{"formula": "TaSi (tantalum silicide)", "sg": "Pnma, No. 62", "xc": "PBEsol", "E_f [eV atom⁻¹]": -0.5}
{"formula": "CdZnO2", "sg": "P3m1", "xc": "PBE0", "calculated band gap E_g [eV]": 1.9}
{"formula": "Fe9CoPd2", "sg": "P4/mmm", "case": "+1.5% biaxial strain in the (001) plane", "xc": "AM05", "near-Fermi-level density of states (DOS, window half-width ≈ 0.4 eV) [states/eV per atom]": 0.811, "spin polarisation in the vicinity of the Fermi level [%]": -51.54, "largest on-site spin moment [μB]": 2.861}
{"formula": "Ni-Ir compound Ni3Ir", "sg": "Pmm2, No. 25", "xc": "AM05", "near-Fermi-level density of states (DOS, window half-width ≈ 0.2 eV) [states/eV per atom]": 1.744, "average electron speed at the Fermi level [10⁵ m/s]": 1.799, "spin polarisation in the vicinity of the Fermi level [%]": -39.94, "largest on-site spin moment [μB]": 0.682}